[DFT-r2SCAN] tetragonal In3SbP2 (I-4m2, tetragonal), -1.5% (110) biaxial strain: lowest zone-centre optic mode frequency (negative when imaginary) = 43.53 cm^-1
[PET-OMAD-S (machine-learned potential)] Cs3LuCl3Br3 (R3m): lowest zone-centre optic mode frequency (negative when imaginary) = -50.73 cm^-1